formula & symmetry & case & theory & remark & ionization energy [eV] \\
\hline
CdPbTe$_2$ & R3m, rhombohedral & ultrathin sheet, 2 layers thick & HSE06@PBE & doubtful & 5.67 \\